Simulation summary

Crystal  Symmetry  System  Functional  Remark  Result
β-Ga₂O₃ (010) surface without adsorbates  -  surface Ga atom (bonded to 3 O, and to F of the adsorbate; 0.1 Å below the adsorbate-free surface's top heavy atom; Ga-O 1.80 to 1.88 Å, Ga-adsorbate F 1.89 Å) beside reacted HF (split into F (on Ga) and H (on O)), areal coverage of 0.73 per square nanometer  r²SCAN on r²SCAN+rVV10 geometries  the surface is metastable, as it has a lower form; other products may be lower  Ga Bader charge (ground state) 1.95 e; Q_Bader of Ga (final state, incl. core-hole charge) 2.34 e
clean C54-TiSi₂(001)  -  surface Ti atom (bonded to 8 Si, and to Cl and Mo of the adsorbate; level with the adsorbate-free surface's top heavy atom) beside intact adsorbed MoOCl4, areal coverage of 0.64 per square nanometer  RPBE ΔSCF on r²SCAN+rVV10 geometries  its lab check passed, but had no case like this; the thin slab distorts; the surface is metastable, as it has a lower form; partly dissociated, with a bond stretched by over 18%; its calibration, in a metal, may not carry over; at best metastable, as a reacted form is lower  Ti 2p3/2 binding energy (referenced to the Fermi level, calibrated to one measured line) 454.03 eV
Os  P6₃/mmc  substitutional Bi solute on the Os site at the (0001) deformation fault (I2)  RPBE on r²SCAN geometries  not checked against measurements; the reference site may not be converged  segregation energy at the site closest to the fault plane (negative = bound) -1.261 eV
F⁻ attack on a SiF₃-NHSi(CH₃)₃ cluster representing SiCN with Si–N bond rupture in aqueous medium  -  explicit solvation by 3 further H2O, 1 mol dm⁻³ etchant, associative mechanism as an alternative to the lowest route found  PBE0-D3(BJ)/SMD//B3LYP-D4  this method missed its lab check; ωB97M-V's Si-N barriers are far below those from measured etch rates  Δ‡G at 25 °C (greatest increase from the reactants or any preceding local minimum) 57.1 kJ mol⁻¹
Y,W-codoped polar orthorhombic HfO₂ (Pca2₁) with 6.25% Y and 3.12% W on the cation sites  -  zero stress, one Hf₂₉Y₂WO₆₄ SQS supercell, coherent switching path through the t-phase  HSE06 on r²SCAN+rVV10 geometries  not checked against measurements  energy barrier to polarisation reversal, ΔE_b 58.5 meV per formula unit
tantalum at the Σ9 (114)[11̄0] symmetric tilt grain boundary in fcc iridium  -  replacing Ir at the most compressed boundary site, coverage of one solute atom per 1.25 nm²  r2SCAN  this method missed its lab check  segregation energy relative to a substitutional site in bulk Ir (negative = favorable segregation) 0.27 eV
1H-MoTe₂ monolayer, free-standing, with one top-side Te point vacancy and one Nb atom  -  deposited from above, final relaxed position, 62 atoms in the periodic sheet  r²SCAN+rVV10  -  HOMO energy referenced to vacuum at the atom-bearing face -4.41 eV; E_LUMO vs. vacuum level on the side with the atom -3.86 eV
a single Au adatom on W(110) under 3% of biaxial compression  -  -  transition-state theory on r²SCAN+rVV10  not checked against measurements  hopping rate per path in the easiest direction at 25 °C 1.8e+07 s⁻¹; hopping rate per path in the easiest direction at 100 °C 1.4e+08 s⁻¹; hopping rate per path in the easiest direction at 250 °C 1.5e+09 s⁻¹; hopping rate per path in the easiest direction at 400 °C 5.3e+09 s⁻¹